Simulation summary

With PBEsol, we obtain for MgYAuCu (F-43m) a θD from the mean sound velocity of 201.5 K.